Computed values

SrZn11 [I41/amd], (210) surface by RPBE (remark: relaxed again to a volume 9% larger than its try's) → O adsorption energy (RPBE) -0.33 eV, CO adsorption energy (RPBE) -0.28 eV, ΔE_O* − ΔE_CO* from RPBE -0.05 eV
Ni4Fe [#87], (121) slab by RPBE → O adsorption energy (RPBE) 0.04 eV
Al2CoMn [#123], (102) slab by RPBE → O adsorption energy (RPBE) -1.117 eV
Ti4Co3Ni9 [P-6m2], (0001) surface, slab: large by RPBE → O adsorption energy (RPBE) -0.924 eV, OOH adsorption energy (RPBE) 2.72 eV, ΔE_O* − ΔE_OOH* from RPBE -3.64 eV
Pt5CdP [P4/mmm], (001) surface by RPBE → O adsorption energy (RPBE) 0.25 eV, C adsorption energy (RPBE) 2.10 eV, RPBE adsorption energy difference E_ads(C) − E_ads(O) 1.844 eV
Mg2Rh3Sn [Cmmm], (010) surface, slab: large by RPBE → O adsorption energy (RPBE) -0.02 eV, CO adsorption energy (RPBE) -2.04 eV, ΔE_O* − ΔE_CO* from RPBE 2.024 eV
GaTa [#123], (101) slab by RPBE → O adsorption energy (RPBE) -1.29 eV, CO adsorption energy (RPBE) -1.37 eV, ΔE_O* − ΔE_CO* from RPBE 0.09 eV
Co3Fe5 [#229], (110) slab by RPBE → O adsorption energy (RPBE) -0.51 eV, C adsorption energy (RPBE) 1.68 eV, RPBE adsorption energy difference E_ads(C) − E_ads(O) 2.18 eV
FeGe2 [I4/mcm], (110) surface by RPBE → O adsorption energy (RPBE) 0.26 eV, C adsorption energy (RPBE) 2.55 eV, RPBE adsorption energy difference E_ads(C) − E_ads(O) 2.29 eV